{"compound": "F-terminated Si(111) with one F per top-layer Si atom", "system": "etch step (*Si)3SiF + H(g) → (*Si)2SiHF + *Si• (H• breaking the Si-Si back bond), in-plane supercell area: 1.15 nm2", "method": "rev-vdW-DF2//r²SCAN+rVV10", "remark": "not checked against measurements", "adsorption energy before reaction (negative if bound) [eV]": -0.05}
{"compound": "α-cristobalite SiO2(101) slab terminated by 4.9 single Si–OH groups per nm² of surface", "system": "etch step (*O)3Si(OH) + H2O(g) → (*O)2Si(OH)2 + *OH (H2O breaking the Si-O back bond, with a neighbouring group of the surface as the proton's relay), lateral cell size: 1.63 nm²", "method": "r²SCAN+rVV10", "remark": "not checked against measurements", "adsorption energy before reaction (negative if bound) [eV]": -0.75, "reaction energy (from the separated reactants to the product) [eV]": 0.50, "reaction energy (from the separated reactants to the product, at the best site found) [eV]": -0.16}